First-principles data

Task: estimate the WC result for SnGePb4 [Cm] (-2% uniaxial strain along [010]).
Answer: DOS near EF (about ±0.2 eV) 0.223 states/eV per atom

Q: What does r2SCAN-L give for Y2CoTiO6 [R-3]?
A: The DOS near EF (about ±0.2 eV) is 0.809 states/eV per atom, the spin polarisation of the electronic states near the Fermi level is -23.41 % and the highest spin moment of any atom is 1.772 Bohr magnetons.

Task: estimate the r2SCAN result for tetragonal Mn2CoPt2Ni [P4mm, No. 99] (remark: not the ground state).
Answer: DOS near EF (about ±0.2 eV) 0.646 states/eV per atom, spin polarisation of the electronic states near the Fermi level -54.50 %, modulus of rigidity (Hill average) 75.39 GPa, Hill Young's modulus EH 198.8 GPa, elastic tensor component C11 300.9 GPa and elastic tensor component C12 98.19 GPa

Task: estimate the PBEsol result for hexagonal GdAgGe [P63/mmc, No. 194] (lattice fixed to that of GdCuGe).
Answer: DOS near EF (about ±0.2 eV) 0.314 states/eV per atom, spin polarisation of the electronic states near the Fermi level 61.16 % and highest spin moment of any atom 6.808 Bohr magnetons

Q: What does WC give for tetragonal FeAl4 [I4/m, No. 87]?
A: The DOS near EF (about ±0.2 eV) is 0.520 states/eV per atom.

Q: What does vdW-DF-C09 give for tetragonal MoPt3Cu2 [P4/mmm, No. 123] (ε_biax = +1% in the (001) plane, all other strains zero)?
A: The DOS near EF (about ±0.2 eV) is 0.625 states/eV per atom.

Task: estimate the r2SCAN result for CoCu [Pm-3m].
Answer: DOS near EF (about ±0.2 eV) 0.835 states/eV per atom, average band velocity magnitude at EF 3.509 10⁵ m/s, spin polarisation of the electronic states near the Fermi level -64.51 % and highest spin moment of any atom 1.787 Bohr magnetons

Q: What does r2SCAN give for rhombohedral Nb2Fe3Co [R-3m, No. 166]?
A: The DOS near EF (about ±0.2 eV) is 0.902 states/eV per atom, the spin polarisation of the electronic states near the Fermi level is 19.86 % and the highest spin moment of any atom is 2.575 Bohr magnetons.

Task: estimate the LDA result for tetragonal TiMoRu2 [P4/mmm, No. 123] ((100) biaxial strain, ε = -1.6%) (remark: doubtful: the average over energy may be far from the value at the Fermi level itself, and can even change the other way).
Answer: DOS near EF (about ±0.2 eV) 0.773 states/eV per atom

Task: estimate the r2SCAN result for WNi7 [P-6m2] (-1.5% uniaxial strain along [1-100]).
Answer: DOS near EF (about ±0.2 eV) 0.911 states/eV per atom, energy relative to the unstrained structure 2.228 meV atom⁻¹ and axial stress under uniaxial loading (tensile positive) -4.178 GPa

Q: What does r2SCAN give for PtCoO2 [R-3m]?
A: The DOS near EF (about ±0.2 eV) is 0.118 states/eV per atom.

Task: estimate the r2SCAN result for monoclinic Sr2Fe2BiAsN [Cm, No. 8].
Answer: DOS near EF (about ±0.2 eV) 0.299 states/eV per atom and highest spin moment of any atom 2.745 Bohr magnetons